Task: estimate the DFT-r2SCAN result for Ir4Rh5Ni (P4/mmm, no. 123) (uniaxially strained by -1% along [001]).
Answer: average DOS within approximately ±0.2 eV of the Fermi level 1.184 states/eV per atom, strain energy per atom 1.334 meV/atom and axial stress under uniaxial loading (tensile positive) -3.201 GPa

Q: What does DFT-PBEsol give for Ta2AuNiCu2In2 (P-4m2, no. 115)?
A: The average DOS within approximately ±0.2 eV of the Fermi level is 0.552 states/eV per atom, the isotropic shear modulus μ (Hill approximation) is 41.58 GPa, the E_VRH is 115.4 GPa, the C11 is 245.5 GPa, the C12 is 103.3 GPa and the C13 is 163.3 GPa.

Task: estimate the DFT-r2SCAN result for ordered Sn0.5Ge1.5C3 (R3m, no. 160).
Answer: average DOS within approximately ±0.2 eV of the Fermi level 0.159 states/eV per atom

Task: estimate the DFT-PBEsol result for Zr4NbCN4 (R3m, no. 160) (under biaxial strain of +2.4% in the (0001) plane) (remark: doubtful: the k-mesh, or the interpolation on it, may be too coarse).
Answer: average DOS within approximately ±0.2 eV of the Fermi level 0.330 states/eV per atom

Q: What does WC give for Ni3Cd (I4/mmm) (on the lattice of Ni3Ga)?
A: The average DOS within approximately ±0.2 eV of the Fermi level is 1.298 states/eV per atom, the mean carrier speed at the Fermi energy is 1.749 10⁵ m/s, the degree of spin polarisation around E_F is -49.33 % and the maximum atom-resolved spin moment is 0.306 Bohr magnetons.

Q: What does WC give for Ba2IrAl (R3m, no. 160)?
A: The average DOS within approximately ±0.2 eV of the Fermi level is 0.994 states/eV per atom and the mean carrier speed at the Fermi energy is 2.355 10⁵ m/s.

Q: What does DFT-PBEsol give for VMnFe (P4/nmm, no. 129)?
A: The average DOS within approximately ±0.2 eV of the Fermi level is 1.020 states/eV per atom, the degree of spin polarisation around E_F is 26.80 %, the maximum atom-resolved spin moment is 1.917 Bohr magnetons, the magnetocrystalline anisotropy energy (positive for an easy axis) is 0.007 meV/atom, the volumetric magnetocrystalline anisotropy K_mc (positive for easy axis, negative for easy plane) is 0.099 MJ/m³ and the orbital moment of the most magnetic element is 0.037 Bohr magnetons.

Q: What does DFT-r2SCAN give for Ga2AlNAs2 (P-3m1, no. 164) (using the In2AlNAs2 cell parameters)?
A: The average DOS within approximately ±0.2 eV of the Fermi level is 0.386 states/eV per atom.

Task: estimate the DFT (LDA) result for NbW4Mo (C2/m, no. 12).
Answer: average DOS within approximately ±0.2 eV of the Fermi level 0.423 states/eV per atom

Task: estimate the DFT-r2SCAN result for CuAuIn3 (P2/m).
Answer: average DOS within approximately ±0.2 eV of the Fermi level 0.360 states/eV per atom

Q: What does BEEF-vdW give for ordered In2SSe0.5Te1.5 (Imm2, no. 44)?
A: The average DOS within approximately ±0.2 eV of the Fermi level is 0.387 states/eV per atom.

Q: What does DFT-PBEsol give for Y4AsSb2Se (P2/m)?
A: The average DOS within approximately ±0.2 eV of the Fermi level is 0.246 states/eV per atom, the isotropic shear modulus μ (Hill approximation) is 45.76 GPa, the E_VRH is 113.8 GPa, the VRH Poisson's ratio is 0.244, the polycrystalline longitudinal sound velocity is 4.735 km s⁻¹ and the v_t (polycrystal) is 2.757 km s⁻¹.